Simulation summary

chromic bromide, atomically thin sheet, +1.5% in-plane biaxial strain by PBE → E_vac − E_CBM 4.85 eV
HgBa2Ca2Pd3O8 (P4/mmm) by PBEsol → formation energy -1.67 eV per atom
CdSeMoO₆, atomically thin sheet by WC → effective mass of electrons 2.21 m_e
InHgB₂C₂ (P-3m1), at the lattice parameters of LiHgB₂C₂ by LDA → density of states within about 0.2 eV of the Fermi energy 0.251 states/eV per atom
Al₄P₃As (I-42m), -1% isotropic strain within the (001) plane by rSCAN → calculated electronic band gap 1.66 eV
Ti₄C₃ (R-3m) by PET-OMat-S (machine-learned potential) → average volume per atom 12.8 Å3/atom
As2O3, sheet by PBE+D3 → calculated minimum direct energy gap 4.390 eV
matlockite PbFCl, -1.5% isotropic strain within the (001) plane by PBE → effective mass of electrons 0.47 m_e
Au₄C₃ (R-3m) by PET-OMat-S (machine-learned potential) (remark: doubtful: it relaxed to a cell whose proportions differ from the given one's by over 8%) → lowest ω_opt(Γ) (< 0 if imaginary) -63.72 cm⁻¹
As2S3 (P-1), -2.25% uniaxial strain along [100], other dimensions held by PBE+D3(BJ) → calculated minimum direct energy gap 1.775 eV; vs expt.: unstrained As2S3 (phase not stated): smallest direct gap 2.9 eV (single crystal, 10 K, strong direct-transition edge, optical absorption)
SnAl₂HfO₆ (P4/mmm), 4 GPa by HSE06@PBE → calculated minimum direct energy gap 3.171 eV
Li₄NCl (R-3m), -3% isotropic strain within the (0001) plane by WC (remark: doubtful) → hole effective mass m_h* harmonically averaged over directions 0.989 m_e
Ta₂NbCN₂ (Imm2) by PET-OMat-S (machine-learned potential) → formation energy -0.88 eV per atom
LaYScAlO₆ (R3), +0.8% isotropic strain within the (10-10) plane by PBE (remark: doubtful) → effective mass of electrons 4.29 m_e
Al₅C₃N (P6₃mc) by PBEsol → hole effective mass m_h* harmonically averaged over directions 0.865 m_e
ZrMoN2 (P-3m1), +2% uniaxial strain along [0001], other dimensions held by PBE → density of states within about 0.2 eV of the Fermi energy 0.301 states/eV per atom